Compound & Case & Method & Remark & net Mo atom uptake per ALD cycle at 100 °C [atoms/nm²] \\
\hline
Mo growth on Mo(110) by thermal ALD, half-cycle A: MoBr4, half-cycle B: (CH3)3CNH2 & doses: 10 Pa for 2 s then 100 Pa for 10 s, with 5 s purges & a mean-field microkinetic model on optB88-vdW//rev-vdW-DF2 (worse than guessing on published processes) & this model missed its lab check; no growth of Mo, with solid MoBr2 favoured; that may be false, as this functional puts deposition too far uphill & 0.00 \\